1. TiHf3C4(01-18) in R-3m: RPBE RPBE-calculated carbon adsorption energy ΔE_C* 1.32 eV
2. Cu3AsSeS3 in Cm, (010) surface: RPBE RPBE-calculated carbon adsorption energy ΔE_C* 3.11 eV